At the PBEsol level, caesium magnesium fluoride (CsMgF3) in #221 (uniaxial [111] strain of -1.5%) shows a CBM effective mass of 0.43 mₑ.
At the PBEsol level, S5Se3Sn4 in #160 (uniaxial [1-100] strain of -0.75%) shows a CBM effective mass of 0.33 mₑ.
According to GLLB-SC, AsGa3P2 in #9 (-3% equibiaxial strain in (001), other strain components zero) (remark: doubtful) has a CBM effective mass of 0.38 mₑ.
At the r2SCAN level, In3Al5Sb8 in P3m1 shows a CBM effective mass of 0.16 mₑ.
According to PBEsol, AsClFe in #31 (remark: doubtful) has a CBM effective mass of 0.82 mₑ.
At the PBEsol level, MgO5Zn4 in #160 (biaxial ε∥ = +3%, (0001) plane) shows a CBM effective mass of 0.17 mₑ.
According to PBEsol, a 2D form of Cl4Cr3InO4 (biaxial in-plane strain ε = +1.5%) has a CBM effective mass of 0.79 mₑ.
At the PBE level, CaO7Sr2Zr2 in #107 shows a CBM effective mass of 0.54 mₑ.
According to PBEsol, MoO8TaV in #8 (external pressure of 5 GPa) has a CBM effective mass of 1.09 mₑ.
According to PBEsol, K3Nb2O9Ta in #8 (biaxial ε∥ = +1%, (100) plane) has a CBM effective mass of 0.60 mₑ.
According to PBE, As2Mg4O9 in #165 (-3.6% equibiaxial strain in (0001), other strain components zero) has a CBM effective mass of 0.42 mₑ.
According to GLLB-SC, AlGaN2 in #31 has a CBM effective mass of 0.26 mₑ.
At the LDA level, CrGaI2S2 in #25 (remark: doubtful: the gap is so narrow that the bands may be inverted) shows a CBM effective mass of 0.56 mₑ.
According to revPBE, aluminum orthophosphate (AlPO4) in #82 (uniaxial [110] strain of +1.2%) has a CBM effective mass of 0.57 mₑ.
At the PBE+D3(BJ) level, C5GeSi4 in #8 (external pressure of 8 GPa) (remark: doubtful) shows a CBM effective mass of 0.30 mₑ.
At the BLYP level, 15R-zinc(II) sulfide (+1.12% shear, axes [1-100] and [0001]) shows a CBM effective mass of 0.16 mₑ. Experimentally, unstrained ZnS (phase not stated) has an electron mass of 0.28 m_e (at Γ).
According to mBJ, Sr2HfZrO6 in P4/mmm has a CBM effective mass of 0.63 mₑ.
At the r2SCAN level, AlGaIn2S6 in #146 shows a CBM effective mass of 0.12 mₑ.
According to LDA, Al2GaInS6 in #146 (+3.6% equibiaxial strain in (11-20), other strain components zero) has a CBM effective mass of 0.12 mₑ.
According to mBJ, BaO6SrZr2 in #63 (biaxial ε∥ = -1.6%, (001) plane) has a CBM effective mass of 0.67 mₑ.
According to r2SCAN, KBaSnNbO6 in F-43m has a CBM effective mass of 0.37 mₑ.
According to LDA, F3ISn2 in #63 (uniaxial [100] strain of +1%) (remark: doubtful) has a CBM effective mass of 0.58 mₑ.
According to optB88-vdW, double perovskite strontium zinc tungstate in #14 (remark: doubtful) has a CBM effective mass of 1.99 mₑ.
According to PBEsol, Ge6O8Si in #186 (remark: doubtful) has a CBM effective mass of 0.60 mₑ.